DFT (PBEsol) run on perovskite SrTiO3/CaTiO3 (111) superlattice, 2 and 2 cation planes in turn, stress-free, space group P1 (remark: not checked against measurements) finished: lowest optical phonon frequency at q = 0 (40-atom cell, no non-analytic correction) = 41 1/cm, maximum optical phonon frequency at Γ (40-atom cell, LO–TO splitting neglected) = 808 1/cm
r2SCAN+rVV10 run on Pt(MeCp)Me3 adsorbed on bare MgO(100), coverage 0.71 per nm², intact finished: Bader net charge on the adsorbed molecule or its fragments = -0.08 e, adsorbate-induced shift of the vacuum level = -0.19 eV
r2SCAN meta-GGA run on S at the coincidence interface of Ir(111) with Si-terminated 3C-SiC(111), substituting for Ir 0.7 Å from the interface plane, one solute atom per 0.77 nm², matched at 4:3 surface cells, rotated by 30°, SiC strained by 1.9% and 1.9% (remark: not checked against measurements; an idealized interface, with no sites tried inside the SiC) finished: segregation energy relative to a substitutional site in bulk Ir (negative = favorable segregation) = -1.23 eV
PBE0-D3(BJ)//ωB97X-D3(BJ) run on dissociative electron ionisation of isolated Hf(OH)2 (products: Hf(OH), OH⁺, 2 e⁻) (remark: not checked against measurements) finished: thermochemical onset at 0 K = 18.41 eV
r2SCAN+rVV10 run on polar orthorhombic (Pca21) HfO2 with Y on 6.25% of the cation sites and compensating vacancies on 1.56% of the O sites, stress-free, one quasi-random Hf30Y2O63 cell, uniform polarization reversal with the polar and spacer layers swapping roles (remark: not checked against measurements) finished: energy of the switched state relative to the initial state, with the dopant sites unchanged = 16.6 meV per formula unit, spontaneous polarisation along c, taken as half the switched charge = 49.3 μC cm⁻²
r2SCAN meta-GGA run on sinoite (disilicon dinitride oxide), C-H pair (C_N–H_i), charge 0, C1 symmetry, atom: the defect's C, with 1 H and 3 Si as neighbours finished: highest local vibrational mode (LVM) frequency with only this atom allowed to move = 941 1/cm, Einstein-oscillator wavenumber ν̃_E for one atom vibrating along its second-stiffest axis in an otherwise rigid lattice = 901 1/cm, single-atom vibrational frequency in the softest direction with all other atoms frozen = 897 1/cm
r2SCAN meta-GGA run on 4H-silicon carbide (P63mc, No. 186), substitutional H on the C site (H_C), 4H polytype, quasi-cubic (k) C site, charge +1, H relaxed off the site finished: closest H···Si contact distance among Si atoms adjacent to H or to its site before relaxation = 1.54 Å, H–Si stretching force constant for the nearest Si among the neighbors of H and of its initial site = 7.2 eV/Å², 2nd shortest H–Si distance, counting neighbors of H and of its unrelaxed position = 1.78 Å, spring constant for stretching between hydrogen and the 2nd closest silicon atom adjacent to it or to its initial position = -1.1 eV/Å², H–C distance for the 2 nearest C atoms among the neighbors of H and of its initial site = 2.47 Å, k_stretch(H–C) for the 2 nearest C neighbouring H or its starting site = 2.5 eV/Å²
r2SCAN+rVV10 run on S adsorbed on clean Cu(111), coverage 6.1 nm⁻², 0.66 nm² cell finished: no. of broken back bonds (whole cell) = 0.0
rev-vdW-DF2 run on *CH3NH2 → *CH3NH + *H on the Al/Co-terminated CoAl(110) facet finished: TS N···H distance (bond cleavage) = 1.38 Å, modulus of the imaginary harmonic frequency of the transition structure on a rigid slab = 1046 1/cm, net adsorbate charge at the transition state from Bader analysis = -0.38 e, zero-point vibrational energy correction to the forward reaction barrier = -0.19 eV
RPBE//r2SCAN+rVV10 run on Ge(001)-(2×1) with no spectator adsorbates around the reaction site, reaction GeH2* → Ge* + H2(g) (elimination from an adsorbed fragment; the group's H leaves with one of its own H atoms) bridging neighbouring atoms of two dimers in one row (Ge and Ge), 2.56 nm² cell (remark: not checked against measurements; other bonds change too; the surface rearranged as it relaxed) finished: overall reaction energy, products separated = 0.18 eV, ΔE(ads. products), pre-desorption reaction energy = 0.93 eV
r2SCAN+rVV10 run on a shorted capacitor of tetragonal (P4mm) KNbO3 (001) between TiC(001) electrodes, 17 cation planes thick, ending in NbO2, rock-salt TiC strained to fit the film, abrupt single-domain model (remark: not checked against measurements; the electrode is strained by up to 8.1%; sensitive to the k-mesh; carriers spilled into the film in r2SCAN+rVV10, so barriers and fields reflect a pinned band edge, not the interface) finished: electric displacement D at the film center = 29.9 μC cm⁻²
r2SCAN ΔSCF on HSE06 geometries run on amorphous SiO2 layer on beta-Ga2O3(-201), Ga atom (bonded to 6 O at 1.94 to 2.10 Å; 7.0 Å into the β-Ga2O3 from the interface) in a stack (remark: atoms' shifts narrowly missed their lab check; one small model of the interface) finished: Ga 2p binding energy shift with respect to the average peak position within the β-Ga2O3 = -0.08 eV
r2SCAN+rVV10 run on amorphous SiO2 with 4.1 OH per nm², reaction [C4H11O2Si]* + Ru(tmm)(CO)3 → [C4H11O2Si]Ru(tmm)(CO)2* + CO (Ru(tmm)(CO)3 = tricarbonyl(trimethylenemethane)ruthenium) at a full inhibitor layer of butyltrihydroxysilane (bound by Si(nBu)(OH)3 + H* → SiC4H11O2* + H2O; 2.8 per nm²), less one molecule per cell,, 1.45 nm² cell (remark: not checked against measurements; one patch of a glass that a learned potential made; the slab has a lower form) finished: final-state energy with products adsorbed, relative to reactants at infinite separation = 0.82 eV, reaction energy to the fully separated products, referenced to the separated reactants = 1.02 eV
r2SCAN+rVV10//rev-vdW-DF2 run on Al(acac)(CH3)/Ni(111) adsorption complex, acac: acetylacetonate (remark: the same calculation in rev-vdW-DF2 missed its lab check) finished: formation energy w.r.t. Al(s) + CH4(g) + H2O(g) + H2(g) = 2.75 eV
r2SCAN-D4//ωB97X-D3(BJ) run on the gas-phase dissociative ionization e⁻ + SnCl(NH2) → Sn(NH2)⁺ + Cl + 2 e⁻ (remark: not checked against measurements) finished: thermochemical onset at 0 K = 10.84 eV
rev-vdW-DF2//r2SCAN+rVV10 run on F adsorbed on clean Ir(111), coverage 5.2 nm⁻², removal of one surface atom as IrF4(g), 0.76 nm² cell (remark: not checked against measurements; an upper bound) finished: energy of removal at the most favourable site found, using surface ligands where any are needed = 5.30 eV
r2SCAN with HSE06 band edges run on gallium arsenide, H at an interstitial site (H_i) finished: q_max (stable charge states) = 1 e, lowest value of q among the stable charge states = -1 e
r2SCAN-D4//ωB97X-D3(BJ) run on gas-phase dissociative ionization e⁻ + TiCpCl2 → TiCpCl⁺ + Cl + 2 e⁻ (remark: not checked against measurements) finished: thermochemical onset at 0 K = 11.32 eV
r2SCAN meta-GGA run on polar orthorhombic (space group No. 29) Hf0.5Zr0.5O2 co-substituted with Gd (6.25% of cation sites) and Ce (3.12% of cation sites) plus compensating O-site vacancies (1.56% of O sites), stress-free, one quasi-random Zr15Hf14Gd2CeO63 cell, uniform polarization reversal with oxygen crossing the cation planes, through Pbcm (remark: the same calculation in r2SCAN+rVV10 missed its lab check; real films switch at far lower fields) finished: intrinsic switching field from the maximum slope of the energy path, forward = 16.7 MV/cm, intrinsic coercive field from the maximum slope of the switching path, backward = 22.2 MV/cm
ωB97M-V//ωB97X-D3(BJ) run on gaseous GaH2(OtBu), name: (tert-butoxo)dihydridogallium (remark: not checked against measurements) finished: ionization energy without geometry relaxation = 9.78 eV, IE_ad = 8.95 eV, adiabatic EA = 0.23 eV, negative-ion vertical detachment energy = 1.13 eV
r2SCAN+rVV10 run on ruthenium (0001) surface with an ordered (2×2) oxygen adlayer in hcp hollows at 1/4 monolayer coverage, reaction Hf(NMe2)4 → C8H23HfN4* + H* (by C-H scission, on the surface's metal atoms; Hf(NMe2)4 = tetrakis(dimethylamido)hafnium), 1.01 nm² cell (remark: not checked against measurements) finished: final-state energy with products adsorbed, relative to reactants at infinite separation = -2.69 eV
RPBE-D3//r2SCAN+rVV10 run on AsH3/β-Ga2O3(010) adsorption system, bare surface, coverage 0.73 per nm², intact (remark: not checked against measurements; the surface is metastable, as it has a lower form; at best metastable, as a reacted form is lower in r2SCAN+rVV10) finished: E_slab+ads − E_slab − E_ads,free = -0.85 eV
r2SCAN+rVV10 run on otherwise clean Si(001)-2×1, with its top layer of Ge, reaction BH* → B* + H* (decomposition of an adsorbed fragment; the group's H moves to a surface Ge atom that is three or more bonds from its site) bridging neighbouring atoms of two dimers in one row (Ge and Ge), 2.36 nm² cell (remark: this method missed its lab check on barriers; a lower path may exist; a spin crossing wasn't calculated; a state with two lone dangling bonds may have a lower, spin-polarized form; its electronic state is in doubt; the reference surface relaxed to a lower form; the surface rearranged as it relaxed) finished: activation energy of the reverse reaction = 1.39 eV
r2SCAN meta-GGA run on a-In-Zn-O (cation ratio In:Zn = 1:3), Zn atom (neighbours O at 1.96, 2.01 and 2.03 Å; H at 1.67 Å; nearest metal Zn at 2.83 Å; 1.67 Å from the defect) at an O vacancy holding one H (charge +1; as H on metal; the missing O was bonded to 1 In and 3 Zn; nearest metals Zn at 1.9 Å, Zn at 1.9 Å, Zn at 2.5 Å, In at 2.7 Å and In at 3.3 Å) (remark: such values missed their lab check; a learned potential made the glass; the structure isn't a minimum in HSE06) finished: ⁶⁷Zn quadrupolar coupling constant C_Q = 16.7 MHz, asymmetry parameter of the nuclear quadrupole interaction = 0.56
r2SCAN meta-GGA run on amorphous oxide with a metal composition of In:Ga:Zn = 1:2:1, O atom (bonded to 1 In and 3 Zn at 1.88 to 2.15 Å), defect-free, quenched sample 2 (remark: such values missed their lab check; a learned potential made the glass; the sign means little, as η is near 1) finished: ¹⁷O quadrupole coupling constant (C_Q) = -1.76 MHz, asymmetry parameter of the nuclear quadrupole interaction = 0.90
r2SCAN+rVV10 with PBEsol's Born charges and ε∞ run on BaTiO3 (perovskite, 8 f.u. cell, 3 Zr in place of Ti), one quasi-random cell, stress-free, space group Cm, pseudocubic axes a ≤ b ≤ c, single domain at 0 K and fixed strain (remark: this method missed its lab check; the cell is polar, so this may be a frozen ferroelectric's response) finished: minimum principal static relative permittivity = 41.3, intermediate principal static relative permittivity = 50.3, max. principal static k-value = 52.2
HSE06 hybrid DFT run on a-Ga-Zn-O (cation ratio Ga:Zn = 1:2), O vacancy (charge +1; the missing O was bonded to 2 Ga and 1 Zn; nearest metals Ga at 1.7 Å, Ga at 1.7 Å, Zn at 2.2 Å, Zn at 2.7 Å and Zn at 3.6 Å) (remark: not checked against measurements; a learned potential made the glass) finished: energy above the average of the two neighbouring charge states (positive values indicate a form that is never stable) = 1.78 eV
r2SCAN+rVV10//rev-vdW-DF2 run on Mo(321) with adsorbed MoBr (remark: the same calculation in rev-vdW-DF2 missed its lab check; some starts fell apart, so it may be short-lived) finished: formation energy with Mo(s), HBr(g) and H2(g) as reference states = -2.22 eV
ωB97M(2)//PBE0-D3(BJ) run on the gas-phase reaction Cu(iPrCp) → Cu + iPrCp (remark: not checked against measurements) finished: BDE_298 = 241.8 kJ mol⁻¹
ωB97M-V//ωB97X-D3(BJ) run on gas-phase reaction SiH2Cl2 + N2H4 → SiHCl2NHNH2 + H2 finished: molar reaction enthalpy ΔrH at T = 298 K = -65.5 kJ mol⁻¹, ΔGr at 1 bar and 100 °C = -52.7 kJ mol⁻¹, ΔGr at 1 bar and 200 °C = -49.7 kJ mol⁻¹, ΔGr at 1 bar and 300 °C = -47.1 kJ mol⁻¹, ΔGr at 1 bar and 400 °C = -44.8 kJ mol⁻¹
DFT (PBEsol) run on HfO2:Gd (Pca2₁, 12.5% cation-site substitution, 3.12% of O sites vacant for charge balance), (111) film at +2% biaxial strain, one quasi-random Hf28Gd4O62 cell, single domain, axis 1 the long one and 3 along the polarization as counted from fluorite (remark: not checked against measurements) finished: second-order elastic constant C11 = 245 GPa, second-order elastic constant C22 = 345 GPa, second-order elastic constant C33 = 352 GPa, second-order elastic constant C23 = 112 GPa, second-order elastic constant C13 = 75 GPa, second-order elastic constant C12 = 100 GPa
LC-ωPBE-D3(BJ)/SMD//B3LYP-D4 run on the aqueous cleavage of the Si-H bond of Si(GeH3)(SiH3)2-H (a cluster model of SiGe) by HF2⁻, 3 further explicit waters, etchant at 1 mol/L, an alternative to the lowest path found, associative path (remark: this method missed its lab check) finished: overall free-energy barrier ΔG‡ (25 °C, largest climb from the reactants or any earlier minimum) = 108.0 kJ mol⁻¹